Computed values

single-layer GaSe supported on TiN(110) / r2SCAN+rVV10 with HSE06 band edges (remark: the sheet didn't stay whole; this method failed a lab check: a barrier's change between two contacts, against spectra) / electron Schottky barrier 0.893 eV / hole Schottky barrier 2.095 eV
L12 VRh3(110) on top of cubic BN(110) / r2SCAN+rVV10 with HSE06 band edges (remark: this method failed a lab check: a barrier's change between two metals on one substrate) / electron Schottky barrier 3.50 eV / hole Schottky barrier 2.29 eV
Pm-3m HoHg(110) on C2/c LaNbO4(010) / r2SCAN+rVV10 with HSE06 band edges (remark: this method failed a lab check: a barrier's change between two metals on one substrate; 4f levels left out) / electron Schottky barrier 0.62 eV / hole Schottky barrier 4.64 eV
Si(001)–ScSb interface / r2SCAN with HSE06 band edges (remark: this method failed its lab check) / electron Schottky barrier 0.07 eV / hole Schottky barrier 1.04 eV
amorphous Ga0.9Ta0.1O1.6 on GaN / r2SCAN with hybrid band edges (remark: a learned potential made the glass; this method failed a lab check: barrier for electrons) / conduction-band offset ΔE_c (barrier for electrons) 0.451 eV
a-La0.9Y0.1O1.09N0.27 in contact with 4H-SiC / r2SCAN with hybrid band edges (remark: a learned potential made the glass; this method failed a lab check: barrier for electrons) / conduction-band offset ΔE_c (barrier for electrons) -0.089 eV
Si(110)–HfSi2 interface, with C segregation / r2SCAN with HSE06 band edges (remark: this method failed its lab check) / electron Schottky barrier 0.55 eV / hole Schottky barrier 0.57 eV
Pt3Sn(111) on Mg2SiO4(100) (olivine structure) / r2SCAN+rVV10 with HSE06 band edges / electron Schottky barrier 3.71 eV
cubic HfN(100) on top of cubic Li2AgSb(110) / r2SCAN+rVV10 with HSE06 band edges (remark: this method failed a lab check: a barrier's change between two metals on one substrate) / electron Schottky barrier 0.99 eV / hole Schottky barrier -0.32 eV
La(001)/A-type sesquioxide-type La2O3(0001) stack / r2SCAN+rVV10 with HSE06 band edges / electron Schottky barrier 0.79 eV
TiAl(101)/Zr-terminated orthorhombic perovskite-type SrZrO3(010) stack / r2SCAN+rVV10 with HSE06 band edges / electron Schottky barrier 1.21 eV
Zr2Si on Si(001), with segregated Al / r2SCAN with HSE06 band edges (remark: this method failed its lab check) / electron Schottky barrier 0.39 eV / hole Schottky barrier 0.73 eV
SiGe(001)–Ti3Ga interface / r2SCAN with HSE06 band edges (remark: this method failed its lab check) / electron Schottky barrier 0.60 eV / hole Schottky barrier 0.44 eV
La(111)/rock salt-type ScN(001) stack / r2SCAN+rVV10 with HSE06 band edges / electron Schottky barrier -0.45 eV
tetragonal TiAl(101) on top of tetragonal SrCu2O2(100) / r2SCAN+rVV10 with HSE06 band edges (remark: this method failed a lab check: a barrier's change between two metals on one substrate) / electron Schottky barrier 1.18 eV / hole Schottky barrier 1.91 eV
3C-SiC(001)–ScSb interface / r2SCAN with HSE06 band edges (remark: this method failed its lab check) / electron Schottky barrier 0.54 eV / hole Schottky barrier 1.68 eV
Pt2Ga3 on ZnO(000-1) / r2SCAN with HSE06 band edges (remark: this method failed its lab check) / electron Schottky barrier 0.15 eV / hole Schottky barrier 2.35 eV
GaN(0001)–Fe2As interface / r2SCAN with HSE06 band edges (remark: this method failed its lab check) / electron Schottky barrier 0.28 eV / hole Schottky barrier 2.88 eV
trigonal Ni2In3(0001) on top of orthorhombic Sb2S3(100) / r2SCAN+rVV10 with HSE06 band edges (remark: this method failed a lab check: a barrier's change between two metals on one substrate) / electron Schottky barrier 0.59 eV / hole Schottky barrier 1.19 eV
monolayer arsenene on TaN(110) / r2SCAN+rVV10 with HSE06 band edges (remark: the sheet didn't stay whole; this method failed a lab check: a barrier's change between two contacts, against spectra) / electron Schottky barrier 1.158 eV / hole Schottky barrier 0.947 eV
β-Ga2O3(100)–CrP2 interface / r2SCAN with HSE06 band edges (remark: this method failed its lab check) / electron Schottky barrier 1.39 eV / hole Schottky barrier 2.80 eV
CdSe(10-10)–Pb interface / r2SCAN with HSE06 band edges (remark: this method failed a lab check: a barrier's change between two contacts on one III–V crystal; this method failed a lab check: a barrier's change between two nitrides or other such compounds on Si or Ge) / electron Schottky barrier -0.17 eV / hole Schottky barrier 1.59 eV
Si(111)–Ni3Si interface, with Ge segregation / r2SCAN with HSE06 band edges (remark: this method failed its lab check) / electron Schottky barrier 0.58 eV / hole Schottky barrier 0.54 eV
Ir(001)/matlockite-type BiOCl(001) stack / r2SCAN+rVV10 with HSE06 band edges / electron Schottky barrier 0.19 eV